Calculated properties

LAK with a full core hole on r2SCAN geometries gives an O atom (neighbours Zn at 2.06 Å (which has 5 O), In at 2.10 Å (5 O), In at 2.14 Å (6 O), In at 2.30 Å (7 O)) in a-InGaZnO4 obtained at a quenching rate of 270 K ps⁻¹ (defect-free, melt-quenched sample 4, broadened by 1 eV, energy scale aligned to the experimental peak of ZnO) (remark: such values missed their lab check; a learned potential made the glass) an O K-edge onset energy (σ = 0.25 Mb) of 531.54 eV, an E_centroid (O K-edge XAS, 528–548 eV) of 538.43 eV, an oxygen K-edge absorption peak energy (1st of 3 peaks) of 533.3 eV, a hν at the 2nd of 3 O K-edge absorption maxima of 535.8 eV and an O K-edge absorption peak energy (3rd of 3 peaks) of 539.7 eV.
r2SCAN with a full core hole predicts that an O atom (neighbours In at 2.05 Å (which has 5 O), In at 2.10 Å (5 O), In at 2.11 Å (6 O)) in amorphous In-Ga-Zn-O (In:Ga:Zn = 4:2:3) (defect-free, melt-quenched sample 2, broadened by 1 eV, energy scale aligned to the experimental peak of ZnO) (remark: such values missed their lab check; a learned potential made the glass) has an O K-edge onset energy (σ = 0.25 Mb) of 531.47 eV, an E_centroid (O K-edge XAS, 528–548 eV) of 538.29 eV, an oxygen K-edge absorption peak energy (1st of 2 peaks) of 532.9 eV and a hν at the 2nd of 2 O K-edge absorption maxima of 536.9 eV.
LAK with a full core hole on r2SCAN geometries predicts that an O atom (neighbours Zn at 1.97 Å (which has 4 O), Zn at 2.01 Å (5 O), Zn at 2.05 Å (5 O), In at 2.10 Å (6 O)) in amorphous In-Ga-Zn-O (In:Ga:Zn = 1:3:6) (defect-free, melt-quenched sample 1, broadened by 1 eV, energy scale aligned to the experimental peak of ZnO) (remark: such values missed their lab check; a learned potential made the glass) has an O K-edge onset energy (σ = 0.25 Mb) of 531.71 eV, an E_centroid (O K-edge XAS, 528–548 eV) of 538.68 eV, an oxygen K-edge absorption peak energy (1st of 3 peaks) of 534.4 eV, a hν at the 2nd of 3 O K-edge absorption maxima of 538.7 eV and an O K-edge absorption peak energy (3rd of 3 peaks) of 545.7 eV.
r2SCAN with a full core hole gives an O atom (neighbours Ga at 1.91 Å (which has 4 O), In at 2.16 Å (5 O), In at 2.18 Å (6 O), In at 2.33 Å (6 O); 2.5 Å from the defect) at an O vacancy (charge 0; the missing O was bonded to 3 In and 1 Ga; nearest metals In at 2.1 Å, In at 2.1 Å, Ga at 2.2 Å, In at 2.4 Å and In at 2.6 Å) in amorphous In-Ga-Zn-O (In:Ga:Zn = 3:1:1) (1 eV broadening, energies calibrated against the measured ZnO peak) (remark: such values missed their lab check; a learned potential made the glass; it may ionize in a larger cell) an O K-edge onset energy (σ = 0.25 Mb) of 531.80 eV, an E_centroid (O K-edge XAS, 528–548 eV) of 538.44 eV, an oxygen K-edge absorption peak energy (1st of 4 peaks) of 534.2 eV, a hν at the 2nd of 4 O K-edge absorption maxima of 538.6 eV, an O K-edge absorption peak energy (3rd of 4 peaks) of 540.5 eV and an O K-edge XAS peak position (4th of 4 peaks) of 546.3 eV.
r2SCAN with half a core hole gives an O atom (neighbours Zn at 1.91 Å (which has 3 O), Zn at 2.00 Å (4 O), Zn at 2.01 Å (4 O), In at 2.14 Å (5 O); 3.08 Å from the defect) at an O vacancy (charge +2; the missing O was bonded to 2 In and 2 Zn; nearest metals In at 2.2 Å, Zn at 2.5 Å, Zn at 2.5 Å, In at 2.7 Å and In at 3.2 Å) in amorphous In-Zn-O with In:Zn = 1:3 (1 eV broadening, energies calibrated against the measured ZnO peak) (remark: such values missed their lab check; a learned potential made the glass) an O K-edge onset energy (σ = 0.25 Mb) of 531.65 eV, an E_centroid (O K-edge XAS, 528–548 eV) of 538.83 eV, an oxygen K-edge absorption peak energy (1st of 3 peaks) of 533.8 eV, a hν at the 2nd of 3 O K-edge absorption maxima of 540.2 eV and an O K-edge absorption peak energy (3rd of 3 peaks) of 542.1 eV.
r2SCAN with a full core hole gives an O atom (of a hydroxyl; neighbours Zn at 1.94 Å (which has 4 O), In at 2.13 Å (6 O), In at 2.31 Å (5 O); H at 1.046 Å; 1.05 Å from the defect) at interstitial H (charge +1; as a hydroxyl; nearest metals Zn at 2.3 Å, Zn at 2.4 Å, In at 2.6 Å, In at 2.6 Å and In at 2.8 Å) in amorphous In-Ga-Zn-O (In:Ga:Zn = 3:1:2) (1 eV broadening, energies calibrated against the measured ZnO peak) (remark: such values missed their lab check; a learned potential made the glass) an O K-edge onset energy (σ = 0.25 Mb) of 533.36 eV, an E_centroid (O K-edge XAS, 528–548 eV) of 539.70 eV, an oxygen K-edge absorption peak energy (1st of 2 peaks) of 535.3 eV and a hν at the 2nd of 2 O K-edge absorption maxima of 539.8 eV.
LAK with a full core hole on r2SCAN geometries predicts that an O atom (neighbours Ga at 1.89 Å (which has 4 O), In at 2.14 Å (6 O), In at 2.18 Å (5 O), In at 2.47 Å (6 O)) in amorphous In-Ga-Zn-O (In:Ga:Zn = 1:2:1) (defect-free, melt-quenched sample 4, broadened by 1 eV, energy scale aligned to the experimental peak of ZnO) (remark: such values missed their lab check; a learned potential made the glass) has an O K-edge onset energy (σ = 0.25 Mb) of 531.97 eV, an E_centroid (O K-edge XAS, 528–548 eV) of 538.22 eV, an oxygen K-edge absorption peak energy (1st of 2 peaks) of 533.4 eV and a hν at the 2nd of 2 O K-edge absorption maxima of 538.1 eV.
r2SCAN with a full core hole gives an O atom (neighbours In at 2.07 Å (which has 6 O), Zn at 2.15 Å (5 O), In at 2.23 Å (6 O), In at 2.34 Å (6 O)) in amorphous In-Ga-Zn-O (In:Ga:Zn = 5:1:3) (defect-free, melt-quenched sample 2, broadened by 1 eV, energy scale aligned to the experimental peak of ZnO) (remark: such values missed their lab check; a learned potential made the glass) an O K-edge onset energy (σ = 0.25 Mb) of 531.21 eV, an E_centroid (O K-edge XAS, 528–548 eV) of 537.96 eV, an oxygen K-edge absorption peak energy (1st of 3 peaks) of 532.6 eV, a hν at the 2nd of 3 O K-edge absorption maxima of 536.8 eV and an O K-edge absorption peak energy (3rd of 3 peaks) of 538.7 eV.
LAK with a full core hole on r2SCAN geometries gives an O atom (neighbours In at 2.15 Å (which has 6 O), In at 2.19 Å (6 O), In at 2.36 Å (6 O), Zn at 2.39 Å (5 O)) in amorphous In-Ga-Zn-O (In:Ga:Zn = 1:1:4) (defect-free, melt-quenched sample 4, broadened by 1 eV, energy scale aligned to the experimental peak of ZnO) (remark: such values missed their lab check; a learned potential made the glass) an O K-edge onset energy (σ = 0.25 Mb) of 531.33 eV, an E_centroid (O K-edge XAS, 528–548 eV) of 537.53 eV and an energy of the sole O K-edge XANES peak of 532.9 eV.
r2SCAN with a full core hole gives an O atom (neighbours Zn at 1.93 Å (which has 4 O), In at 2.08 Å (5 O), In at 2.19 Å (6 O)) in amorphous In-Ga-Zn-O (In:Ga:Zn = 5:1:6) (defect-free, melt-quenched sample 3, broadened by 1 eV, energy scale aligned to the experimental peak of ZnO) (remark: such values missed their lab check; a learned potential made the glass) an O K-edge onset energy (σ = 0.25 Mb) of 530.69 eV, an E_centroid (O K-edge XAS, 528–548 eV) of 538.37 eV, an oxygen K-edge absorption peak energy (1st of 4 peaks) of 532.0 eV, a hν at the 2nd of 4 O K-edge absorption maxima of 533.9 eV, an O K-edge absorption peak energy (3rd of 4 peaks) of 537.2 eV and an O K-edge XAS peak position (4th of 4 peaks) of 547.1 eV.
LAK with a full core hole on r2SCAN geometries predicts that a random O atom in amorphous In-Zn-O with In:Zn = 1:1 (pristine structure) (remark: such values missed their lab check; a learned potential made the glass) has a mean O K-edge absorption onset over 32 sites (cross-section threshold 0.25 Mb, 1 eV broadening, calibrated to the measured ZnO peak) of 531.56 eV, an O K-edge onset (σ = 0.25 Mb, 1 eV broadening, calibrated to expt. ZnO peak, min. of 32 sites) of 530.71 eV, an onset energy E_onset of the O K absorption edge at 0.25 Mb (largest of 32 site values, 1 eV broadening, calibrated against the measured ZnO peak) of 532.29 eV, a standard deviation (1σ) of the O K-edge absorption onset over 32 sites of 0.41 eV, a ⟨E_onset⟩ of O K-edge XAS over the 10 sites bound to 2 In and 2 Zn (σ = 0.25 Mb, 1 eV smearing, energy scale set by the measured ZnO peak) of 531.81 eV and a ⟨E_onset⟩ of O K-edge XAS over the 9 sites bound to 3 In and 1 Zn (σ = 0.25 Mb, 1 eV smearing, energy scale set by the measured ZnO peak) of 531.49 eV.
r2SCAN with half a core hole gives an O atom (neighbours Ga at 1.90 Å (which has 5 O), Ga at 1.94 Å (4 O), Zn at 2.18 Å (4 O), In at 2.25 Å (5 O); 1.91 Å from the defect) at an O vacancy (charge +2; the missing O was bonded to 3 Ga; nearest metals Ga at 1.9 Å, Ga at 1.9 Å, Ga at 2.4 Å, Zn at 2.7 Å and Zn at 3.1 Å) in amorphous In-Ga-Zn-O (In:Ga:Zn = 1:3:2) (1 eV broadening, energies calibrated against the measured ZnO peak) (remark: such values missed their lab check; a learned potential made the glass) an O K-edge onset energy (σ = 0.25 Mb) of 531.77 eV, an E_centroid (O K-edge XAS, 528–548 eV) of 538.89 eV, an oxygen K-edge absorption peak energy (1st of 2 peaks) of 535.2 eV and a hν at the 2nd of 2 O K-edge absorption maxima of 537.6 eV.
LAK with a full core hole on r2SCAN geometries predicts that an O atom (of a hydroxyl; neighbours In at 2.08 Å (which has 5 O), In at 2.13 Å (6 O); H at 0.970 Å; 0.97 Å from the defect) at interstitial H (charge +1; as a hydroxyl; nearest metals In at 2.5 Å, In at 2.7 Å, Ga at 2.7 Å, In at 2.8 Å and In at 2.9 Å) in amorphous In-Ga-Zn oxide (In:Ga:Zn = 10:1:1) (1 eV broadening, energy scale calibrated to ZnO's measured peak) (remark: such values missed their lab check; a learned potential made the glass; includes a lasting rearrangement of the glass) has an O K-edge onset energy (σ = 0.25 Mb) of 533.60 eV, an E_centroid (O K-edge XAS, 528–548 eV) of 539.65 eV, an oxygen K-edge absorption peak energy (1st of 4 peaks) of 536.2 eV, a hν at the 2nd of 4 O K-edge absorption maxima of 538.1 eV, an O K-edge absorption peak energy (3rd of 4 peaks) of 539.5 eV and an O K-edge XAS peak position (4th of 4 peaks) of 547.0 eV.
r2SCAN with a full core hole predicts that an O atom (neighbours Ga at 1.80 Å (which has 4 O), Zn at 1.97 Å (4 O), In at 2.13 Å (6 O)) in amorphous In-Ga-Zn-O (In:Ga:Zn = 4:1:1) (defect-free, melt-quenched sample 1, broadened by 1 eV, energy scale aligned to the experimental peak of ZnO) (remark: such values missed their lab check; a learned potential made the glass) has an O K-edge onset energy (σ = 0.25 Mb) of 532.25 eV, an E_centroid (O K-edge XAS, 528–548 eV) of 538.26 eV, an oxygen K-edge absorption peak energy (1st of 2 peaks) of 535.9 eV and a hν at the 2nd of 2 O K-edge absorption maxima of 538.4 eV.
r2SCAN with a full core hole predicts that an O atom (neighbours Ga at 1.88 Å (which has 5 O), Zn at 1.92 Å (4 O), In at 2.10 Å (5 O)) in amorphous In-Ga-Zn-O (In:Ga:Zn = 1:1:2) (defect-free, melt-quenched sample 1, broadened by 1 eV, energy scale aligned to the experimental peak of ZnO) (remark: such values missed their lab check; a learned potential made the glass) has an O K-edge onset energy (σ = 0.25 Mb) of 531.68 eV, an E_centroid (O K-edge XAS, 528–548 eV) of 538.95 eV, an oxygen K-edge absorption peak energy (1st of 4 peaks) of 533.2 eV, a hν at the 2nd of 4 O K-edge absorption maxima of 535.8 eV, an O K-edge absorption peak energy (3rd of 4 peaks) of 539.8 eV and an O K-edge XAS peak position (4th of 4 peaks) of 544.1 eV.
r2SCAN with half a core hole gives an O atom (neighbours In at 2.08 Å (which has 5 O), In at 2.14 Å (5 O), In at 2.23 Å (5 O), In at 2.26 Å (6 O)) in amorphous In2O3 (defect-free, quenched sample 3, 1 eV broadening, energy scale calibrated to ZnO's measured peak) (remark: such values missed their lab check; a learned potential made the glass) an O K-edge onset energy (σ = 0.25 Mb) of 531.53 eV, an E_centroid (O K-edge XAS, 528–548 eV) of 538.40 eV, an oxygen K-edge absorption peak energy (1st of 3 peaks) of 533.4 eV, a hν at the 2nd of 3 O K-edge absorption maxima of 540.2 eV and an O K-edge absorption peak energy (3rd of 3 peaks) of 546.2 eV.